| compound | space group | functional | remark | formation energy [eV atom⁻¹] |
|---|---|---|---|---|
| CuCr<sub>2</sub>N | Pmmn, orthorhombic | r2SCAN | doubtful: it includes the strain energy of another functional's geometry | 0.01 |
| Al<sub>4</sub>Hf<sub>5</sub> | P6<sub>3</sub>/mcm, hexagonal | MACE-MPA-0 (machine-learned potential) | - | -0.34 |